Calculated properties

At the DFT-r2SCAN level, LaScSn (P4/nmm) shows a net magnetic moment of 0.63 μB per atom.